Simulation summary

PBE+SOC gives Cd2SeTe (space group P-4m2) an atomic volume of 32.5 Å^3/atom.